Computed values

1. PbBAsO5 [P3_1, no. 144], element: Pb: r2SCAN, harmonic one-dimensional root-mean-square displacement of lead at 298 K from r2SCAN 0.106 Å